Simulation summary

Crystal	Space group	Method	Bulk modulus K [GPa]
BeCu₂Br₄	I-42m, tetragonal	DFT-PBEsol	30
Al₃P₂As	Imm2, orthorhombic	GFN1-xTB (tight binding)	69
RhCu₂Ag₂	C2/m, monoclinic	DFT-HSE06	125
CaRhAl₄Si₂	P4/mmm, tetragonal	PET-OMat-S (machine-learned potential)	88